formula  system  functional  remark  activation barrier [eV]
amorphous SiO2 surface with an OH density of 4.1 nm⁻²  reaction O-SiH(NMe2)2* → O-SiH(NMeCH2)* + HNMe2 (hydrogen transfer between ligands; following O-H* + SiH(NMe2)3 → O-SiH(NMe2)2* + HNMe2; the grafted Si is bonded to one O of the surface), periodic surface cell, 1.45 nm²  HSE06-D3(BJ)//r²SCAN+rVV10  not checked against measurements; one patch of a glass that a learned potential made  2.57